Calculated properties

compound, case, functional, remark, result
free-standing (011) slab of polar orthorhombic (Pca21) Hf₀.₅Zr₀.₅O₂ with 8 cation layers, "polarization along the c axis, alternating Hf/Zr layers, coverage of 2 H₂O per 37 Å² on each surface", r²SCAN+rVV10, not checked against measurements; it may have no barrier to the lower form; only metastable, average Bader charge per cation in cation layer 1 from the P+ surface 2.64 e; average Bader charge per cation in cation layer 2 from the P+ surface 2.68 e; average Bader charge per cation in cation layer 3 from the P+ surface 2.66 e; average Bader charge per cation in cation layer 4 from the P+ surface 2.67 e; average Bader charge per cation in cation layer 5 from the P+ surface 2.67 e; average Bader charge per cation in cation layer 6 from the P+ surface 2.67 e
T-phase (P42/nmc) HfO₂ (112) film with 8 layers of metal ions and vacuum on both sides, "indices w.r.t. 3.6×3.6×5.2 Å cell, 1×2 in-plane repeat, clean", r²SCAN+rVV10, not checked against measurements; it may have no barrier to the lower form; only metastable, cation Bader charge averaged over cation layer 1 on both sides (layer 1 = outermost) 2.58 e; cation Bader charge averaged over cation layer 2 on both sides (layer 1 = outermost) 2.63 e; cation Bader charge averaged over cation layer 3 on both sides (layer 1 = outermost) 2.68 e; cation Bader charge averaged over cation layer 4 on both sides (layer 1 = outermost) 2.67 e